{"compound": "tantalum niobium oxide TaNb5O15", "space_group": "P1, #1", "method": "LAK", "remark": "doubtful: it includes the strain energy of another functional's geometry", "energy of mixing from Ta2O5 and Nb2O5 in the Cm structure [meV/atom]": -2.826}
{"compound": "tantalum niobium oxide Ta4Nb2O15", "space_group": "Cm, #8", "method": "LAK", "remark": "doubtful: it includes the strain energy of another functional's geometry", "energy of mixing from Ta2O5 and Nb2O5 in the Cm structure [meV/atom]": 2.048}